Simulation summary

Task: estimate the r²SCAN+rVV10 result for the reaction Si-C + CH3OH → Si-OCH3 + H-C of one molecule with one Si-C bond in hydrogenated amorphous silicon carbonitride (SiCN:H) with 39% H (modelled as Si36N22C28H54) (at one 1.92 Å bond picked for a low transition state, with the attacked Si bonded to 2 N and 2 C, and the leaving C to 1 H and 3 Si at angles of 93°, 102° and 146° to the bond, in the product) (remark: the glass is a bond-switching model).
Answer: distance from the attacked Si to the leaving C 3.05 Å, distance from the attacked Si to the molecule's O 1.67 Å, distance from the molecule's O to the transferred H 1.78 Å and distance from the leaving C to the transferred H 1.09 Å

Q: What does LDA on r²SCAN+rVV10 geometries give for wurtzite GaN with Ge replacing Ga at the 180° domain wall on (10-10) (inversion domain boundary of zigzag IDB* type, charge state +1, wall area per defect 99 Å², wall advancing as a flat plane) (remark: not checked against measurements; uncorrected for its images' field, which can attract the wall)?
A: The barrier for the wall to step through the defect (easier direction) is 3.520 eV, the barrier for the wall to step through the defect (harder direction) is 3.658 eV, the highest overall climb for the wall to pass the defect (easier direction) is 3.593 eV and the highest overall climb for the wall to pass the defect (harder direction) is 3.658 eV.

Q: What does scalar-relativistic r²SCAN give for a pair of neutral B and Hg atoms in vacuum (most stable electronic state found within the spin-unrestricted approach)?
A: The expectation value of S² (1.1 Å apart) is 0.75, the expectation value of S² (1.2 Å apart) is 0.75, the expectation value of S² (1.3 Å apart) is 0.76, the expectation value of S² (1.4 Å apart) is 0.76, the expectation value of S² (1.5 Å apart) is 0.76 and the expectation value of S² (1.6 Å apart) is 0.76.

Task: estimate the a collision-limit estimate on ωB97M(2)//PBE0-D3(BJ) result for the gas-phase reaction Ni(CO)3(PMe3) → Ni(CO)2(PMe3) + CO (remark: not checked against measurements).
Answer: log10 of an upper bound on the high-pressure rate constant in s⁻¹ (200 °C) 0.4, log10 of an upper bound on the high-pressure rate constant in s⁻¹ (300 °C) 3.6 and log10 of an upper bound on the high-pressure rate constant in s⁻¹ (400 °C) 5.8